First-principles data

an optimally tuned hybrid (PBE-based, with a spin-orbit correction) run on LaAsOS2 (P2_1/c, No. 14) finished: theoretical difference between the minimum direct gap and the fundamental gap with the optimally tuned hybrid functional = 0.09 eV